Calculated properties

RPBE at r2SCAN's lattice run on diamond cubic Si in Fd-3m, Al on Si's site next to B on Si's site, charge -1, C3v symmetry finished: mean distance from B to 3 Si neighbours (for the defect's B, 64-site cell, one k-point) = 2.046 Å, bond length Al-B (at the defect, 64-site cell, one k-point) = 2.216 Å